DFT results

Within r2SCAN, Pt4Mg4Y3 [No. 71] is found to have an absorption of a small sphere in water (400 to 700 nm) of 24 μm²/μm³ and an absorption of a small sphere in water (700 to 1350 nm) of 4.6 μm²/μm³.